First-principles data

Calculations on a ferroelectric o-phase (Pca21) Hf0.5Zr0.5O2 (001) layer between two grounded Ti-terminated TiN (111) contacts (8 cation planes thick, ordered alloy, rock-salt TiN strained to fit the film, abrupt single-domain model, polarization counted from cubic fluorite, polarized from bottom to top, with one added O atom between cation planes 6 and 7 from the bottom, one per 79 Å², neutral cell, planes counted from the interface that the polarization points away from) with r2SCAN+rVV10 (remark: not checked against measurements; the film became distorted at an interface) yield a band shift ΔE in cation layer 7 (defective minus pristine, Fermi levels aligned) of -0.12 eV and a band shift ΔE in cation layer 8 (defective minus pristine, Fermi levels aligned) of -0.03 eV.